Computed values

According to HSE03, monoclinic Ru2Ta2C3 (space group C2/m, No. 12) (fixed Cr2Ta2C3 cell) has a density of states within about 0.2 eV of the Fermi level of 0.318 states/eV per atom. According to DFT-PBEsol, tetragonal Sc5SiTe4 (space group I4/m, No. 87) has a density of states within about 0.2 eV of the Fermi level of 0.594 states/eV per atom.